Calculated properties

At the hybrid DFT (HSE06) level, the point defect Cl_i in diamond cubic silicon (space group #227) (q = +1) (remark: from a small supercell, whose images affect the defect strongly) shows a distance from Cl to Si (the 2 nearest Si) of 2.13 Å and a distance from Cl to Si (the 3rd to 4th nearest Si) of 2.80 Å.
At the DFT (PBEsol) level, Cl on C's site in 3C-SiC (space group F-43m) (charge +1) (remark: from a small supercell, whose images affect the defect strongly) shows a distance from Cl to Si (the 4 nearest Si) of 2.33 Å and a stretching force constant between Cl and Si (the 4 nearest Si) of 1.6 eV/Å².